Relaxed structures from a DFT study of an N vacancy near the interface of Si4O5N2 on Si(001)

They can include metastable forms and reference structures, such as a clean host or a free molecule. Learned potentials proposed many of the starting structures, and made any amorphous part.

A periodic cell (H6N21O54Si154, net moment 1 μB), relaxed in HSE06:
235
Lattice="11.5491 0 0 0 11.5491 0 -0.5436 -0.5228 28.8671" pbc="T T T"
O 10.902 7.247 0.178
O 0.371 11.333 0.315
O 3.276 11.293 0.331
Si 10.277 11.396 0.5
Si 9.272 3.795 0.596
O 5.1 5.988 0.612
Si 4.916 11.207 0.616
Si 2.189 3.514 0.653
Si 4.545 7.504 0.677
Si 5.16 3.238 0.821
Si 9.46 7.418 1.01
Si 2.248 7.56 1.044
Si 1.822 11.326 1.129
Si 9.55 1.757 1.837
O 5.535 8.04 1.855
Si 5.433 5.195 2.045
Si 1.783 5.489 2.033
Si 9.538 9.556 1.964
Si 5.462 1.417 2.136
Si 1.829 1.8 2.246
Si 9.347 5.488 2.239
Si 5.512 9.633 2.288
Si 1.796 9.403 2.395
Si 7.561 1.703 3.268
Si 11.344 1.844 3.427
Si 11.384 5.537 3.429
Si 7.357 5.585 3.423
Si 7.597 9.637 3.389
Si 3.627 5.54 3.524
Si 11.317 9.445 3.526
Si 3.687 1.705 3.643
Si 3.672 9.554 3.748
Si 7.479 3.636 4.742
Si 7.476 7.597 4.706
Si 7.565 -0.078 4.82
Si 11.339 7.483 4.814
Si 11.351 11.438 4.795
Si 3.687 3.67 4.931
Si 11.364 3.693 4.871
Si 3.684 7.501 4.883
Si 3.631 11.435 5.065
Si 9.388 7.529 6.134
Si 9.46 -0.104 6.194
Si 1.732 3.684 6.249
Si 5.634 3.673 6.23
Si 9.398 3.701 6.17
Si 1.72 7.532 6.191
Si 5.627 7.556 6.196
Si 5.649 11.427 6.232
Si 1.656 -0.114 6.263
Si 9.406 5.636 7.546
Si 1.701 9.477 7.54
Si 9.428 9.482 7.503
Si 1.712 1.784 7.622
Si 5.62 1.771 7.606
Si 9.441 1.796 7.575
Si 1.734 5.635 7.589
Si 5.642 5.631 7.567
Si 5.611 9.487 7.56
Si 3.671 1.774 8.928
Si 3.689 5.652 8.927
Si 11.34 5.654 8.934
Si 3.643 9.515 8.875
Si 7.534 9.504 8.917
Si 11.34 9.503 8.891
Si 7.531 1.774 8.957
Si 11.351 1.792 8.963
Si 7.531 5.647 8.966
Si -0.186 -0.151 10.308
Si 3.657 -0.143 10.286
Si 7.525 -0.144 10.33
Si -0.19 3.715 10.293
Si 3.675 3.699 10.272
Si 7.525 3.698 10.292
Si -0.187 7.624 10.271
Si 3.662 7.623 10.261
Si 7.533 7.607 10.296
Si 1.749 3.697 11.636
Si 5.596 3.719 11.634
Si 9.441 3.665 11.642
Si 1.739 7.619 11.641
Si 5.585 7.696 11.623
Si 9.464 7.653 11.648
Si 1.754 -0.143 11.675
Si 5.564 -0.128 11.666
Si 9.458 -0.135 11.695
Si 9.491 5.653 12.843
Si 1.73 5.652 12.93
Si 5.539 5.729 12.856
Si 1.711 1.781 13.041
Si 5.569 1.796 13.016
Si 9.459 1.772 13.081
Si 1.824 9.513 13.087
Si 9.45 9.539 13.116
Si 5.619 9.569 13.125
Si 7.527 5.825 14.042
Si -0.207 5.508 14.256
Si 3.663 5.737 14.268
Si 7.489 1.745 14.39
Si 3.644 1.839 14.38
Si -0.12 9.482 14.411
Si -0.175 1.722 14.491
Si 3.731 9.51 14.558
Si 7.54 9.695 14.552
Si 7.387 3.886 15.266
Si -0.102 7.438 15.538
Si 3.543 3.841 15.632
Si 7.519 7.602 15.59
Si 3.752 -0.012 15.819
Si -0.231 3.676 15.824
Si -0.142 -0.228 15.895
Si 3.74 7.494 15.876
Si 7.59 0.065 16.127
Si 5.564 4.432 16.576
Si 9.137 4.039 16.726
Si 9.494 7.246 16.773
Si 5.782 6.743 16.915
Si 1.699 6.893 16.934
Si 1.822 0.204 17.112
H 1.746 1.696 17.142
Si 1.725 4.397 17.058
Si 5.518 0.23 17.396
N 9.357 5.597 17.365
Si 9.681 0.012 17.533
O 8.422 3.134 17.925
N 5.667 1.711 18.321
O 1.381 7.795 18.271
N 9.706 7.774 18.434
O 5.111 10.528 18.416
O 10.389 1.159 18.512
O 2.023 3.714 18.538
O 6.272 6.876 18.477
O 9.294 10.361 18.561
Si 7.161 2.608 18.745
Si 9.708 6.13 18.931
O 11.127 5.544 19.448
Si 1.996 -0.155 19.476
Si 9.223 9.023 19.475
O 6.214 3.643 19.645
O 3.376 8.707 19.609
Si 1.782 8.352 19.726
Si 4.165 10.152 19.702
O 7.877 1.617 19.811
Si 5.091 2.44 19.854
Si 7.082 7.003 19.873
Si 10.989 1.336 20.032
N 1.185 1.453 20.011
Si 1.966 3.056 20.023
N 7.626 8.645 20.035
N 8.497 5.958 20.101
N 1.116 9.944 20.086
N 3.553 2.649 20.589
O 1.349 7.098 20.732
Si 0.43 5.708 20.822
O 10.22 9.09 20.804
O 10.626 0.036 20.899
O 10.339 2.548 20.9
O 1.31 4.301 20.935
H 6.085 6.722 20.912
O 5.216 9.869 20.921
Si 7.251 1.037 21.191
N 5.604 1.461 21.212
Si 6.808 9.624 21.172
Si -0.179 10.189 21.189
O 7.555 11.027 21.157
Si 9.011 5.614 21.698
H 3.238 0.301 21.791
Si 4.045 1.523 21.912
N 10.734 5.855 22.035
O 8.681 4.1 22.137
Si 9.393 2.661 22.235
O 8.161 1.629 22.376
O 8.035 6.569 22.562
O 7.057 9.057 22.665
O 0.448 10.339 22.687
O 5.552 7.154 23.424
Si 7.112 7.613 23.354
O 3.971 1.876 23.505
O 10.249 2.436 23.579
H 1.222 4.676 23.739
Si 10.922 6.103 23.734
O 10.758 7.678 24.111
Si 0.968 10.835 24.161
O 2.486 -0.125 24.276
N 0.82 5.397 24.321
H 7.05 4.266 24.411
O 3.189 7.988 24.358
O 9.608 5.461 24.459
O 0.048 0.502 24.681
Si 4.65 7.389 24.741
Si 3.578 0.959 24.824
N 7.771 7.641 24.932
Si 10.473 1.619 24.956
N 0.855 9.424 25.121
N 7.081 4.878 25.212
Si 8.361 6.007 25.341
O 4.884 0.18 25.385
Si 10.882 8.698 25.367
O 4.548 5.946 25.494
O 9.756 9.846 25.461
O 9.173 0.853 25.554
Si 2.16 8.429 25.552
N 5.339 8.546 25.819
O 3.046 1.916 26.021
O 10.935 2.716 26.032
Si 1.317 5.479 25.972
Si 7.022 8.759 26.027
N 7.241 10.484 26.022
Si 5.719 5.074 26.226
O 1.771 7.008 26.229
Si 8.866 10.965 26.241
O 2.437 4.389 26.388
Si 5.89 -0.152 26.633
O 10.875 7.868 26.748
O 2.925 9.308 26.656
N 5.081 3.597 26.811
Si 3.384 3.211 26.979
N -0.02 5.198 27.022
N 8.863 6.109 26.957
Si 4.42 9.04 27.174
O 6.436 1.226 27.285
Si -0.431 3.567 27.381
Si 10.449 6.463 27.444
O 6.298 5.952 27.474
O 7.422 8.324 27.545
O 9.199 11.001 27.834
Si 6.054 2.672 27.938
N 5.058 10.484 27.87
Si 7.622 6.751 27.959
O 0.686 2.781 28.227
O 4.348 7.845 28.239
O 9.87 3.582 28.372
O 7.417 3.337 28.489
H 1.194 7.272 28.552
N 3.166 2.91 28.698

A periodic cell (H12N43O108Si308, net moment 1 μB), relaxed in HSE06:
471
Lattice="11.5491 11.5491 0 -11.5491 11.5491 0 -0.5436 -0.5228 28.8671" pbc="T T T"
O -0.618 7.275 0.176
O -0.649 18.811 0.161
O -11.161 11.342 0.329
O -8.251 11.306 0.342
O 0.385 11.35 0.319
O 3.293 11.31 0.341
Si -1.257 11.414 0.504
Si 10.296 11.407 0.521
Si 2.207 3.54 0.635
Si -2.248 3.815 0.585
O 5.136 6.014 0.603
Si -6.609 11.232 0.624
Si 4.933 11.228 0.627
Si -2.264 15.365 0.583
O 5.125 17.558 0.625
Si -6.985 7.523 0.684
Si 4.568 7.526 0.671
Si 2.186 15.094 0.677
Si -6.37 14.817 0.796
Si 5.172 14.814 0.855
Si -2.06 7.439 1.013
Si 2.271 7.576 1.038
Si -2.09 18.98 0.996
Si 2.266 19.125 1.05
Si -9.707 11.34 1.137
Si 1.836 11.342 1.134
O 5.559 8.061 1.847
Si -1.989 13.325 1.831
Si 9.568 13.325 1.837
O -6 8.059 1.864
Si 1.801 5.505 2.026
Si -1.993 9.573 1.97
Si 9.55 9.562 1.97
Si -6.094 16.763 2.036
Si 1.79 17.061 2.049
Si -6.068 13 2.124
Si 5.456 16.771 2.062
Si -2.17 5.505 2.233
Si 5.478 12.982 2.151
Si -9.702 13.372 2.235
Si -2.186 17.054 2.232
Si 5.529 9.65 2.294
Si -6.018 9.653 2.296
Si 1.836 13.364 2.254
Si 1.812 9.415 2.392
Si 1.814 20.966 2.401
Si -3.973 13.266 3.264
Si 7.58 13.262 3.273
Si -0.185 1.857 3.422
Si -0.144 5.548 3.43
Si -4.16 5.596 3.424
Si -3.934 9.646 3.393
Si 7.613 9.645 3.395
Si -0.197 13.402 3.427
Si -4.172 17.143 3.42
Si -0.159 17.101 3.436
Si 3.646 5.551 3.513
Si -0.213 9.454 3.527
Si 3.641 17.102 3.53
Si -0.215 20.999 3.527
Si -7.845 13.271 3.633
Si 3.696 13.262 3.649
Si 3.686 9.56 3.747
Si -7.859 9.564 3.752
Si -4.052 7.605 4.708
Si 7.492 7.603 4.707
Si -4.054 15.194 4.74
Si 7.495 15.193 4.743
Si -0.194 7.492 4.814
Si -0.187 11.446 4.796
Si 11.366 11.447 4.79
Si -3.971 11.482 4.819
Si 7.582 11.477 4.824
Si -0.197 19.042 4.82
Si -0.169 3.701 4.869
Si 3.697 7.508 4.878
Si -7.848 15.231 4.923
Si 3.699 15.227 4.932
Si -0.174 15.25 4.87
Si 3.698 19.06 4.887
Si -7.904 11.45 5.058
Si 3.641 11.439 5.066
Si -2.143 7.533 6.136
Si -2.146 19.081 6.138
Si -2.135 3.702 6.167
Si 1.748 3.687 6.243
Si 1.734 7.535 6.189
Si -5.906 7.557 6.193
Si 5.639 7.559 6.19
Si -5.889 11.432 6.227
Si -2.078 11.449 6.194
Si 5.66 11.428 6.229
Si 9.478 11.446 6.194
Si -5.903 15.226 6.222
Si 1.744 15.234 6.247
Si 5.646 15.223 6.226
Si -2.137 15.252 6.17
Si 1.734 19.085 6.193
Si -9.878 11.44 6.257
Si 1.666 11.436 6.264
Si -2.132 5.634 7.541
Si -2.108 9.485 7.504
Si 1.711 9.476 7.54
Si 9.445 9.481 7.508
Si -2.126 17.184 7.546
Si 1.714 21.031 7.536
Si 1.726 1.787 7.617
Si -5.897 5.63 7.562
Si 1.746 5.635 7.583
Si -5.927 9.488 7.554
Si 5.621 9.486 7.558
Si -5.919 13.324 7.598
Si -2.095 13.347 7.576
Si 1.723 13.333 7.62
Si 5.628 13.319 7.602
Si 9.453 13.345 7.572
Si -5.897 17.183 7.559
Si 1.748 17.183 7.586
Si -0.199 5.648 8.924
Si 3.701 5.646 8.918
Si -7.894 9.511 8.87
Si -4.007 9.5 8.911
Si -0.197 9.501 8.895
Si 3.652 9.507 8.873
Si 7.545 9.501 8.912
Si -7.865 13.32 8.922
Si -4.009 13.321 8.949
Si 3.68 13.312 8.925
Si 7.54 13.316 8.949
Si -0.19 17.195 8.932
Si 3.702 17.194 8.923
Si -0.189 21.045 8.896
Si -0.186 1.79 8.956
Si -4.01 5.638 8.957
Si -0.185 13.338 8.963
Si -4.008 17.195 8.954
Si -0.174 -0.152 10.303
Si -4.017 3.689 10.284
Si -0.178 3.712 10.286
Si 3.687 3.695 10.264
Si -7.878 7.616 10.255
Si -4.014 7.596 10.284
Si -0.186 7.612 10.264
Si 3.666 7.611 10.255
Si 7.544 7.6 10.286
Si -7.879 11.4 10.279
Si -4.017 11.401 10.321
Si -0.172 11.397 10.312
Si 3.661 11.394 10.286
Si 7.532 11.4 10.325
Si -4.018 15.248 10.278
Si 3.687 15.236 10.265
Si -0.169 15.258 10.297
Si -0.161 19.157 10.274
Si -2.1 3.654 11.628
Si 1.762 3.69 11.623
Si -2.089 7.631 11.635
Si 1.737 7.594 11.631
Si -5.959 7.686 11.614
Si 5.593 7.679 11.609
Si -2.103 15.214 11.621
Si 1.774 15.224 11.64
Si 5.604 15.248 11.627
Si -5.942 15.263 11.625
Si -2.069 19.187 11.632
Si -9.782 11.4 11.665
Si -5.974 11.413 11.661
Si -2.087 11.407 11.685
Si 1.765 11.394 11.688
Si 5.569 11.406 11.66
Si 9.467 11.41 11.686
Si 1.763 19.141 11.655
Si -2.063 5.634 12.838
Si -6.004 5.713 12.838
Si -2.044 17.192 12.834
Si 1.73 5.633 12.932
Si 5.55 5.718 12.851
Si 1.728 1.777 13.027
Si -5.972 13.34 13.008
Si 5.572 13.325 13.015
Si 1.772 17.166 12.953
Si -2.086 1.768 13.072
Si -9.715 9.504 13.076
Si -2.106 9.519 13.092
Si 1.807 9.477 13.079
Si 5.622 9.546 13.109
Si 9.47 9.523 13.09
Si -5.921 9.556 13.118
Si -2.093 13.325 13.054
Si 1.746 13.318 13.064
Si -4.029 5.798 14.029
Si -4.008 17.358 14.034
Si -0.188 17.035 14.241
Si -0.215 5.471 14.251
Si 3.67 5.723 14.263
Si 3.707 17.245 14.299
Si -0.148 9.434 14.398
Si -4.054 13.289 14.377
Si 7.49 13.292 14.379
Si -7.895 13.389 14.373
Si 3.68 13.373 14.429
Si -0.108 21.024 14.399
Si -0.159 1.72 14.467
Si -7.811 9.507 14.543
Si 3.72 9.47 14.526
Si -4 9.671 14.543
Si 7.562 9.658 14.51
Si -0.183 13.269 14.454
Si -4.201 3.882 15.275
Si -4.165 15.425 15.263
Si -0.135 7.387 15.545
Si -0.072 18.971 15.509
Si 3.539 3.838 15.636
Si -4.027 7.569 15.574
Si 7.548 7.583 15.582
Si 3.624 15.374 15.727
Si -0.261 3.644 15.833
Si -0.201 11.312 15.821
Si -7.789 11.533 15.803
Si 3.739 11.462 15.812
Si -0.225 15.206 15.814
Si -7.796 7.496 15.863
Si 3.747 7.476 15.869
Si -11.657 11.331 15.868
Si -3.968 11.599 16.106
Si 7.643 11.565 16.062
Si -5.985 15.993 16.572
Si -2.409 15.565 16.716
Si -2.011 18.763 16.747
Si -2.475 3.892 16.752
Si -2.09 7.121 16.783
Si 5.634 15.995 16.776
Si -5.766 6.793 16.929
Si 5.804 6.757 16.917
Si 1.691 6.895 16.921
Si 1.718 18.439 16.922
Si 1.745 11.742 17.013
H 1.722 13.242 17.004
Si 1.703 4.394 17.053
Si -9.708 11.768 17.104
H -9.784 13.26 17.126
Si 1.733 15.94 17.052
Si 5.585 11.518 17.314
N -2.268 5.464 17.417
Si -6.028 11.78 17.374
N -2.167 17.119 17.353
Si -1.899 11.53 17.491
Si 9.723 11.555 17.494
O -3.232 2.769 17.767
O -3.14 14.682 17.923
O 1.368 7.836 18.235
O 5.351 10.124 18.209
N -5.9 13.268 18.293
O 6.051 15.499 18.322
O 1.421 19.362 18.251
N -1.883 7.689 18.431
O -6.408 10.527 18.4
N 5.653 12.901 18.428
N -1.736 19.287 18.396
O -1.193 1.147 18.533
O 2.008 3.725 18.536
O 6.316 6.914 18.472
O -5.276 6.959 18.489
O -2.219 10.296 18.502
O 9.432 10.318 18.5
O -1.251 12.696 18.481
O 2.007 15.276 18.537
Si 6.912 14.15 18.594
Si -4.404 14.151 18.733
Si -1.791 17.653 18.913
Si -1.888 6.055 18.956
Si 1.843 11.509 19.35
O -0.379 17.063 19.444
Si -2.186 20.544 19.425
O -0.447 5.511 19.459
Si -2.289 8.985 19.454
Si 4.413 9.952 19.548
Si -9.527 11.416 19.471
O -8.128 8.718 19.598
O 3.389 8.691 19.562
N 3.557 11.46 19.611
O -5.346 15.181 19.642
Si 1.784 8.392 19.687
Si -7.343 10.164 19.696
Si 1.828 19.909 19.708
Si 4.547 12.878 19.793
O -3.702 13.14 19.791
Si -6.478 13.983 19.832
Si -4.465 7.029 19.89
N 1.069 13.052 19.925
Si -4.395 18.606 19.855
Si -0.577 1.316 20.045
N 1.167 1.469 20.015
Si 1.949 3.073 20.023
N 7.773 8.675 19.983
N 1.154 10.007 20.04
Si -0.657 12.912 19.999
Si 1.944 14.6 20.015
N -3.095 5.923 20.133
N -3.876 8.654 20.067
N -10.377 9.956 20.078
O 7.424 13.854 20.091
N -3.005 17.529 20.087
N 3.497 14.081 20.573
N -8.011 14.208 20.578
O 1.326 7.132 20.691
O 1.395 18.649 20.707
Si 0.417 5.731 20.817
O -1.257 9.086 20.756
O 5.388 9.703 20.81
O 7.541 11.229 20.796
Si 0.47 17.264 20.815
O -1.224 20.602 20.779
O -1.317 2.486 20.899
O 1.303 4.323 20.938
H -5.477 6.764 20.921
H 6.163 6.813 20.905
O -6.29 9.882 20.912
O -0.947 11.593 20.875
O 10.651 11.552 20.911
O -1.298 14.117 20.882
O 1.339 15.853 20.954
Si 6.991 9.733 21.059
Si -4.702 9.641 21.192
Si -0.144 10.225 21.158
O -3.965 11.051 21.214
Si -4.322 12.599 21.19
Si 7.062 12.724 21.217
N -5.977 12.985 21.179
Si -0.112 21.728 21.191
N 5.382 12.721 21.339
Si -2.556 5.601 21.728
Si -2.499 17.233 21.697
H -8.356 11.871 21.794
Si -7.524 13.078 21.898
N -0.828 5.868 22.034
N -0.771 17.444 22.026
H 2.918 12.066 22.078
Si 3.891 13.161 22.073
Si -2.246 2.624 22.245
O -2.89 4.096 22.191
Si -2.205 14.27 22.24
O -2.865 15.735 22.17
O 8.043 13.16 22.422
O -3.464 13.271 22.371
O -3.442 18.25 22.535
O -3.521 6.573 22.584
O 7.297 9.256 22.588
O -4.477 9.071 22.685
O -11.041 10.338 22.688
O 0.497 10.385 22.652
Si 7.224 7.805 23.304
O -5.995 7.174 23.441
O 5.639 7.41 23.359
Si -4.433 7.627 23.373
O -7.562 13.44 23.49
O -1.354 2.396 23.563
O 3.954 13.577 23.65
O -1.339 14.014 23.572
H 1.218 4.692 23.727
Si -0.624 6.127 23.73
H 1.291 16.31 23.729
Si -0.585 17.709 23.723
O -0.784 7.703 24.105
Si 0.989 10.877 24.145
O -0.755 19.287 24.089
Si -10.551 10.856 24.166
N 0.828 5.424 24.303
O 3.23 8.064 24.324
O -9.038 11.448 24.286
H -4.474 15.922 24.322
N 0.852 16.996 24.327
H -4.485 4.279 24.437
O -8.35 8.013 24.381
O 2.494 11.479 24.351
O -1.908 17.082 24.442
O -1.93 5.483 24.467
O 0.038 12.08 24.634
O 0.064 0.522 24.663
Si 4.709 7.491 24.68
Si -6.89 7.413 24.762
Si -7.947 12.537 24.821
N -3.768 7.659 24.946
Si 3.573 12.569 24.912
Si -1.076 13.197 24.942
N -3.727 19.287 24.909
Si -1.059 1.636 24.953
N 0.873 9.455 25.093
N 0.876 21.009 25.144
N -4.457 4.898 25.233
N -4.436 16.491 25.155
Si -3.168 17.629 25.303
Si -3.176 6.028 25.354
O 4.61 6.008 25.362
Si -0.645 8.727 25.357
O -6.645 11.757 25.386
O 4.898 11.789 25.423
Si -0.65 20.286 25.365
Si 2.191 8.472 25.521
O -1.774 9.872 25.459
O 9.78 9.89 25.471
O 4.56 17.521 25.517
Si -9.374 8.459 25.576
O -2.362 12.43 25.564
O 9.208 12.442 25.608
N -6.195 8.573 25.832
N 5.367 8.598 25.823
Si 1.337 5.517 25.95
O -0.565 2.762 25.988
Si -4.512 8.784 26.038
Si 7.047 8.814 26.032
N -4.291 10.509 26.027
N 7.261 10.535 26.037
O -8.478 13.507 26.007
O -0.582 14.284 26.017
Si 1.334 17.063 25.984
O 3.033 13.476 26.137
Si -5.817 5.099 26.248
O 1.801 7.045 26.186
Si -2.665 10.988 26.244
Si -5.808 16.677 26.156
Si 8.889 10.998 26.267
O 1.788 18.589 26.259
O 2.47 4.439 26.363
O 2.452 15.975 26.413
O 2.944 9.34 26.644
Si -5.639 11.43 26.635
O -0.645 7.898 26.74
O -8.604 9.341 26.675
Si 5.909 11.438 26.66
O -0.665 19.437 26.733
N -6.445 15.203 26.773
N 5.088 15.178 26.843
N -2.685 17.695 26.929
N 0.005 5.231 27.011
N -2.663 6.139 26.965
Si -8.139 14.806 26.957
Si 3.39 14.803 27.035
N -0.017 16.77 27.012
Si -7.108 9.071 27.188
Si 4.436 9.073 27.174
O -5.097 12.819 27.269
O 6.458 12.808 27.326
Si -0.41 3.596 27.355
Si -1.074 6.496 27.44
Si -0.415 15.136 27.37
O -5.253 17.554 27.415
Si -1.1 18.034 27.427
O -5.23 5.982 27.488
O 7.442 8.358 27.545
O -4.107 8.352 27.556
O -2.332 11.017 27.837
N -6.467 10.516 27.877
N 5.074 10.51 27.883
O 9.213 11.007 27.859
Si -5.479 14.273 27.909
Si -3.926 18.326 27.936
Si -3.903 6.779 27.968
Si 6.062 14.254 27.97
O 0.699 2.811 28.212
O 4.358 7.872 28.233
O 0.702 14.367 28.234
O -1.676 3.582 28.325
O -7.18 7.875 28.253
O -1.673 15.138 28.348
O -4.128 3.38 28.519
H 1.224 7.287 28.541
O -4.123 14.933 28.482
H 1.197 18.836 28.564
N -8.365 14.498 28.677
N 3.174 14.509 28.75
